Simulation summary

1. Fm-3m Pb(111) on R-3m KNdTe2(0001): r²SCAN+rVV10 minimum atom–atom distance between film and substrate 3.56 Å, interface dipole potential step ΔV 1.42 eV
2. 2D heterostructure MgPSe3/SnS: r²SCAN+rVV10 with HSE06 band edges (remark: this method failed a lab check: barrier for holes) hole barrier from SnS into MgPSe3 1.52 eV
3. ε-GaSe(0001)/NaScO2(10-14) stack, coincidence cell 2: r²SCAN+rVV10 work of separation W_sep 0.332 J/m², minimum atom–atom distance between film and substrate 3.05 Å, interface dipole potential step ΔV 0.164 eV
4. Au(100)/SiB3(010) stack: r²SCAN+rVV10 (remark: this method failed a lab check: work of separation) work of separation W_sep 2.97 J/m²
5. Ti6ZnIn in P-6m2, No. 187: r2SCAN meta-GGA largest atomic magnetic moment 1.02 μ_B, μ_0M 0.00 T, spin polarization ratio at the Fermi energy (absolute value) 0.00 %
6. Ag(111)/RbLuSe2(10-14) contact: r²SCAN+rVV10 with HSE06 band edges (remark: this method failed a lab check: a barrier's change between two metals on one substrate) barrier height Φ_Bn 0.872 eV, barrier height Φ_Bp 1.78 eV
7. Pb(111)/Mg2NF(001) contact: r²SCAN+rVV10 with HSE06 band edges (remark: this method failed a lab check: a barrier's change between two metals on one substrate) barrier height Φ_Bn 1.35 eV, barrier height Φ_Bp 2.33 eV
8. monoclinic MoO2(010)/Bi2Se3(0001) stack: r²SCAN+rVV10 minimum atom–atom distance between film and substrate 3.03 Å, interface dipole potential step ΔV 0.422 eV
9. PtSi(101)/K(110) stack, coincidence cell 2: r²SCAN+rVV10 work of separation W_sep 1.35 J/m², minimum atom–atom distance between film and substrate 3.06 Å, interfacial contact potential 2.62 eV
10. Cd4OS3 in Pmn2_1, No. 31: r2SCAN meta-GGA area of the smallest interface cell matching the GaN(0001) substrate to within 2% 184 Å², misfit strain for the best simple lattice match to GaN(0001) 15.3 %
11. InxGa1−xSb (x = 0.9375)/InxAl1−xSb (x = 0.8125) (substrate: In0.8125Al0.1875Sb(001)): HSE06 with spin–orbit coupling electron barrier from In0.9375Ga0.0625Sb into In0.8125Al0.1875Sb 0.241 eV, hole barrier from In0.9375Ga0.0625Sb into In0.8125Al0.1875Sb 0.109 eV, calculated energy gap of In0.9375Ga0.0625Sb 0.0737 eV, calculated energy gap of In0.8125Al0.1875Sb 0.423 eV
12. rock-salt PaN: r2SCAN meta-GGA E_f -1.78 eV/atom
13. quartz-structured GeO2(0001)–Pd(001) interface: r²SCAN+rVV10 (remark: this method failed a lab check: a work of adhesion's change between two substrates) work of separation W_sep 0.530 J/m², W_ad (capped at 2γ_metal) 0.528 J/m², equilibrium contact angle 138 °
14. PrScO3(001)/Rb2O(110) stack: r²SCAN+rVV10 work of separation W_sep 1.07 J/m², minimum atom–atom distance between film and substrate 2.05 Å, interface dipole potential step ΔV 2.25 eV
15. Ta2Si in I4/mcm, No. 140: r2SCAN meta-GGA atomic volume 16.0 Å³/atom
16. Rh(111) on LaScO3(001) (orthorhombic perovskite structure): r²SCAN+rVV10 with HSE06 band edges barrier height Φ_Bn 2.73 eV
17. Al5C3N(0001)/NiO(100) junction: r²SCAN+rVV10 with HSE06 band edges hole barrier from Al5C3N into NiO 1.23 eV, electron barrier from NiO into Al5C3N -1.09 eV
18. AlxGa1−xP (x = 0.6875)/AlP (substrate: GaP(110)): HSE06 with spin–orbit coupling electron barrier from Al0.6875Ga0.3125P into AlP -0.186 eV, hole barrier from Al0.6875Ga0.3125P into AlP 0.185 eV, calculated energy gap of Al0.6875Ga0.3125P 2.19 eV, calculated energy gap of AlP 2.19 eV
19. IrGe4(10-10)/MgO(100) stack: r²SCAN+rVV10 minimum atom–atom distance between film and substrate 2.44 Å, interface dipole potential step ΔV 1.39 eV
20. Ta(100)/ZnSb2O6(100) stack: r²SCAN+rVV10 minimum atom–atom distance between film and substrate 1.90 Å, interface dipole potential step ΔV -2.35 eV
21. Ba2CaP2 in Cmcm, No. 63: G0W0 from r²SCAN, before the exciton one-shot GW bandgap before subtracting the exciton binding energy 1.65 eV
22. SrS(100)/LuVO4(110) stack: r²SCAN+rVV10 work of separation W_sep 0.484 J/m², minimum atom–atom distance between film and substrate 2.52 Å, interface dipole potential step ΔV -0.618 eV
23. P4/mbm V3B2(201) on P42/mnm SnO2(100): r²SCAN+rVV10 with HSE06 band edges (remark: this method failed a lab check: a barrier's change between two metals on one substrate) barrier height Φ_Bn -0.502 eV, barrier height Φ_Bp 3.35 eV
24. a-Ta0.6Hf0.4O2.3/GaN interface: dielectric-dependent PBE0 (remark: a learned potential made the glass) calculated E_g of the dielectric 5.63 eV